Simulation summary

Crystal & Symmetry & System & Theory & Theoretical widest gap near the Fermi level [eV] & Theoretical gap between filled and empty levels [eV] \\
\hline
Ti$_{3}$SiO$_{8}$ & No. 6 & neutral O vacancy (V$_{O}$) (site 4 of 8), supercell of 24 atoms & r2SCAN meta-GGA & 3.738 & 0.000 \\